Calculated properties

1. Y2HfTi3Rh6 [I4mm]: r2SCAN N(E) within ~0.4 eV of EF 0.711 states/eV per atom, alloy formation enthalpy from the P4/mmm parent compounds YHf2Rh3 and YTi2Rh3 9.128 meV/atom
2. Hf3Au2CuAl3 [P31m, No. 157]: r2SCAN+SOC N(E) within ~0.4 eV of EF 0.413 states/eV per atom
3. TiMo2Se6 [P3m1, No. 156], Te(Se) center (site 6 of 6), 1 in every 24 substituted: r2SCAN+rVV10+SOC N(E) within ~0.4 eV of EF 0.201 states/eV per atom
4. Au4ZnGe [Fddd, No. 70]: PBEsol N(E) within ~0.4 eV of EF 0.367 states/eV per atom, isotropic shear modulus μ (Hill approximation) 15.72 GPa, E_VRH 44.64 GPa, νH 0.420, longitudinal sound velocity vl (polycrystalline) 2.774 km s⁻¹, S-wave velocity of the polycrystalline material 1.032 km s⁻¹
5. Cu6InO8Cl [Fm-3m], neutral He interstitial, 32-atom cell: PBEsol N(E) within ~0.4 eV of EF 0.461 states/eV per atom
6. MgZr2In5 [Pbam, No. 55]: HSE12s N(E) within ~0.4 eV of EF 0.349 states/eV per atom
7. Ba2MgAl3Ge4 [C222, No. 21], Pb(Al) center (5-fold site), 1 in every 9 substituted: PBEsol N(E) within ~0.4 eV of EF 0.330 states/eV per atom
8. Ti3TaWC5 [R3m], neutral Ti vacancy (site 2 of 3), 40-atom cell: HISS N(E) within ~0.4 eV of EF 0.187 states/eV per atom
9. NiAs-type ScTe [P63/mmc], W substituting for Sc, 5.56% W: PBEsol N(E) within ~0.4 eV of EF 0.769 states/eV per atom
10. Mg3RhPt2In3 [P31m]: HSE12s N(E) within ~0.4 eV of EF 0.359 states/eV per atom
11. Hf2WSi3C6 [P3m1], Ga substituting for Si (site 2 of 3), 1 in 9: r2SCAN N(E) within ~0.4 eV of EF 0.172 states/eV per atom
12. Ta5Ti3C8 [C2/m, No. 12], neutral Va(C) center (site 3 of 3), 32 atoms/cell: PBEsol N(E) within ~0.4 eV of EF 0.302 states/eV per atom
13. Y5Ir3 [P63/mcm], Ca substituting for Y (14-fold site), 1 in 20: MVS N(E) within ~0.4 eV of EF 0.657 states/eV per atom
14. Mn2Al5 [R-3m]: HISS N(E) within ~0.4 eV of EF 0.224 states/eV per atom
15. ZrTe3 [P2_1/m, No. 11], S(Te) center (site 1 of 3), 1 in every 24 substituted: rVV10 N(E) within ~0.4 eV of EF 0.309 states/eV per atom
16. A15 Ta3Si [Pm-3n]: HSE06 N(E) within ~0.4 eV of EF 0.780 states/eV per atom
17. MgZr2N3 [Pnma, No. 62]: LDA N(E) within ~0.4 eV of EF 0.169 states/eV per atom
18. Sc5CSe4 [I4/m, No. 87], neutral C(i) center, 30 atoms/cell: r2SCAN+rVV10 N(E) within ~0.4 eV of EF 0.398 states/eV per atom
19. B7N5P2 [R3m, No. 160], Si(P) center (site 2 of 2), 25% Si doping: GFN1-xTB (tight binding) N(E) within ~0.4 eV of EF 0.038 states/eV per atom
20. D022 TaAl3, Sb(Al) center (site 1 of 2), 1 in every 27 substituted: HSE06 N(E) within ~0.4 eV of EF 0.198 states/eV per atom
21. Co [Fm-3m], Hf substituting for Co, 3.7% Hf: PBEsol N(E) within ~0.4 eV of EF 1.142 states/eV per atom, spin polarization near the Fermi level -59.11 %, total spin moment per cell 39.29 μB, highest spin magnetic moment among all atomic sites 1.673 μB
22. V5W2Cr [I4/mmm], Mo substituting for Cr, 1 in 4: PBEsol N(E) within ~0.4 eV of EF 1.109 states/eV per atom
23. Zr3Rh2AuAl3 [P-62m, No. 189]: PBEsol N(E) within ~0.4 eV of EF 0.429 states/eV per atom
24. Au2Ag [I4/mmm, No. 139], neutral Va(Ag) center, 27 atoms/cell: HSE06 N(E) within ~0.4 eV of EF 0.221 states/eV per atom